Computed values

Compound	Symmetry	System	Functional	Remark	Surface energy [J/m2]	expt.
AsGa2InP2 (1 0 0) surface	Imm2, No. 44	6.1 Å film	PET-OMat-S (machine-learned potential)	-	0.6	-
B1 SeY (0 0 1) surface	-	14.2 Å film	optB86b-vdW	doubtful: it includes the strain energy of another functional's geometry	0.6	-
AlTi (1 0 0) surface	P4/nmm, No. 129	5.6 Å film	DFT-LDA	doubtful: it includes the strain energy of another functional's geometry	1.7	-
TiCrN2	P4/mmm	(110) surface, 6.2 Å film	DFT (PBE)	doubtful: it includes the strain energy of another functional's geometry	1.1	-
Hg5SSe4	R3m	(11-20) surface, 6.5 Å film	PET-MAD-S 1.6 (machine-learned potential)	-	0.2	-
WZ InP (10-10) surface	-	7.2 Å film	PET-OMAD-S (machine-learned potential)	-	0.6	InP (F-43m): surface energy 0.86 J/m² (single crystal, (110) face, indentation bend fracture)
thortveitite-type In2O7Si2 (1 1 0) surface	-	15.6 Å film	PET-OMat-S (machine-learned potential)	-	0.8	-
Al6NbTa (0 1 0) surface	C2/m, No. 12	9.6 Å film	rev-vdW-DF2	doubtful: it includes the strain energy of another functional's geometry	2.2	-
D019 Cd3Mg (0001) surface	-	10.1 Å film	r2SCAN meta-GGA	doubtful: it includes the strain energy of another functional's geometry	0.5	-
Al2Mg (10-11) surface	P-3m1, No. 164	10.1 Å film	PET-MAD-S 1.6 (machine-learned potential)	-	0.8	-
BiPd	P63/mmc	(11-20) surface, 8.5 Å film	DFT (PBEsol)	-	0.8	-
double perovskite AgCs2F6In (1 1 0) surface	Fm-3m, No. 225	9.6 Å film	PET-OMAD-S (machine-learned potential)	-	0.3	-
Ta2V (0 0 1) surface	Fmmm, No. 69	13.3 Å film	DFT-LDA	doubtful: it includes the strain energy of another functional's geometry	2.7	-
GeSiO4	P21	(100) surface, 4.4 Å film	PET-OMAD-S+D3(BJ) (machine-learned potential)	-	0.6	-
Al2GaP3 (11-20) surface	P3m1, No. 156	7.7 Å film	WC	doubtful: it includes the strain energy of another functional's geometry	0.9	-
Al4InP5 (11-20) surface	R3m, No. 160	7.8 Å film	r2SCAN meta-GGA	doubtful: it includes the strain energy of another functional's geometry	0.9	-